Calculated properties

CsRbBiF6 in P-31c was studied in r²SCAN, where its energy above the ground-state hull equals 74 meV/atom, its atomisation energy per atom equals 3.60 eV atom⁻¹, its ρ_calc equals 4.08 g cm⁻³ and its ΔEf with SOC equals -2.540 eV atom⁻¹. Within r²SCAN, orthorhombic Ti2Mo3Si4 in Pnma is found to have an energy above the ground-state hull of 11 meV/atom. monoclinic Cr(O2)F2 in C2/m was studied in r2SCAN+rVV10, where its energy above the ground-state hull equals 207 meV/atom, its atomisation energy per atom equals 4.18 eV atom⁻¹ and its ρ_calc equals 3.37 g cm⁻³. Tl4Te2Se5 in Cm was studied in r2SCAN+rVV10, where its energy above the ground-state hull equals 60 meV/atom. Within r²SCAN, orthorhombic Sc3SiN in Cmcm is found to have an energy above the ground-state hull of 69 meV/atom, an atomisation energy per atom of 5.55 eV atom⁻¹, a density of states at the Fermi level of 0.56 per eV per atom, a Sommerfeld constant without mass enhancement of 6.55 mJ/(mol K²) and a ρ_calc of 3.59 g cm⁻³. monoclinic Ba3PS in P2_1/m was studied in r2SCAN+rVV10, where its energy above the ground-state hull equals 84 meV/atom, its atomisation energy per atom equals 4.21 eV atom⁻¹ and its ρ_calc equals 3.88 g cm⁻³. orthorhombic ZrNb2C2 in Immm was studied in r²SCAN, where its energy above the ground-state hull equals 19 meV/atom. Within r2SCAN+rVV10, triclinic TcSCl3 in P-1 is found to have an energy above the ground-state hull of 64 meV/atom, an atomisation energy per atom of 3.56 eV atom⁻¹ and a ρ_calc of 3.16 g cm⁻³.